Simulation summary

tetragonal Y$_5$NiIr$_4$ (P4/mmm) by r²SCAN => imaginary part of the interband dielectric function at 3 eV 10, imaginary part of the interband dielectric function at 5 eV 12
monoclinic MgZn$_3$Ga (P2$_1$/m) by r²SCAN => imaginary part of the interband dielectric function at 3 eV 13, imaginary part of the interband dielectric function at 5 eV 2.3